{"compound": "tantalum phosphide (TaP)", "space_group": "P-6m2", "system": "(0001) biaxial strain, ε = +1.2%", "method": "DFT (PBE)", "density of states within about 0.2 eV of the Fermi level [states/eV per atom]": 0.164, "mean Fermi velocity [10⁵ m/s]": 4.011, "energy relative to the unstrained cell [meV/atom]": 4.059, "mean in-plane stress, positive in tension [GPa]": 3.503}
{"compound": "FePd", "space_group": "Pm-3m", "method": "DFT (PBEsol)", "remark": "not the ground state", "formation energy [eV/atom]": 0.11}